Simulation summary

Task: estimate the G0W0 with the Bethe-Salpeter equation (from r²SCAN) result for baddeleyite-type ScOF.
Answer: lowest direct exciton energy (G0W0+BSE) 6.21 eV and calculated Eb of the optical-gap exciton 1.37 eV

Task: estimate the BSE on r²SCAN result for chalcopyrite-type ZnGeP2.
Answer: phosphorus K-edge XANES linear dichroic signal 0.05 Mb and Bethe-Salpeter exciton binding energy Eb of the first P 1s absorption peak 0.2 eV

Task: estimate the r²SCAN result for the (121) surface plane of orthorhombic NiFe2B (#62).
Answer: surface energy γ 2.53 J/m²

Task: estimate the r²SCAN result for orthorhombic NbLiN2 (#62).
Answer: maximum directional lattice thermal conductivity at 300 K from the Boltzmann transport equation with r2SCAN 13.73 W/m-K

Q: What does r²SCAN give for LaGaTe2 (P21/m)?
A: The crystal density is 6.43 g/cm^3, the energy relative to competing phases is 39 meV atom⁻¹ and the E_coh is 4.08 eV/atom.

Task: estimate the r²SCAN result for orthorhombic ScSmO3 (#62).
Answer: phononic thermal conductivity κph parallel to the crystallographic a axis at 300 K from the BTE at the r2SCAN level 4.54 W/m-K, lattice contribution to the thermal conductivity along b at 300 K (Boltzmann transport, r2SCAN meta-GGA) 4.12 W/m-K, c-axis lattice thermal conductivity at 300 K from the Boltzmann transport equation with r2SCAN 4.93 W/m-K, κ-weighted median phonon MFP (r2SCAN, BTE, 300 K) 60.2 nm, r2SCAN-BTE orientationally averaged lattice thermal conductivity at 300 K in the isotopically pure limit 4.58 W/m-K and four-phonon scattering rate of heat-carrying phonons normalized to their total rate at 300 K (Boltzmann equation, r2SCAN functional) 12.3 %

Task: estimate the r²SCAN+rVV10 result for orthorhombic InScTe3 (#36).
Answer: electron effective mass for density of states calculations 2.21 mₑ, hole DOS mass 0.64 mₑ, minimum interband spacing to the next-higher band over near-edge electron states 0.00 eV, minimum directional electron effective mass 0.22 mₑ, energy separation between the CBM and the opposite-spin conduction band edge 0.00 eV and splitting between the lowest and next conduction bands at the conduction band minimum 0.00 eV

Task: estimate the Boltzmann equation in r²SCAN+rVV10 result for tetragonal Al3AgAs2Te2 (#115).
Answer: Wigner coherence term as a fraction of the total lattice thermal conductivity at 300 K (r2SCAN, Boltzmann transport) 3.30 % and mean relative phonon linewidth at 300 K (dispersion-corrected r2SCAN) 2.0 %